Simulation summary

Within DFT-r2SCAN, magnesium perchlorate in P21/c, monoclinic is found to have an absolute value of the nuclear quadrupole coupling constant of chlorine of 4.84 MHz and a highest nuclear quadrupole resonance frequency of chlorine of 2.53 MHz.